Crystal & Space group & Method & Average volume per atom [A^3/atom] \\
\hline
Ir-Pd compound Ir4Pd & #12 & DFT (PBE) & 14.6 \\